When one impact of a neutral 35 eV Ar atom on Si(100)-(2×1):Cl with one Cl per dimer Si atom (incident along the normal, aimed at a point 0.1 Å from the middle of the widest gap between the top atoms, on a line that passes 1.90 Å from Si 1.2 Å below the top and 0.15 Å from Si 2.5 Å below the top, slab at 0 K, at the moment of the greatest force on the projectile) is calculated with r2SCAN molecular dynamics (remark: one trajectory, not a mean), the force on the incident particle is 44.0 eV/Å, the instantaneous distance of the projectile from the nearest silicon atom is 1.49 Å and the projectile kinetic energy Ek is 9.47 eV.
We ran r2SCAN molecular dynamics on one impact of a neutral 8 eV He atom on adsorbate-free W(100) (incident along the normal, on a line that passes 0.53 Å from W at the top and 1.73 Å from W 1.5 Å below the top, slab at 0 K, at the moment of the greatest force on the projectile) (remark: one trajectory, not a mean) and found that its force on the incident particle is 31.4 eV/Å, its instantaneous distance of the projectile from the nearest tungsten atom is 1.26 Å, its projectile position along the inward surface normal, with the highest host atom as zero is -1.12 Å and its projectile kinetic energy Ek is 1.13 eV.